Computed values

At the GW (G₀W₀@LDA) level, cubic cesium lead bromide shows a theoretical min. direct gap of 2.698 eV.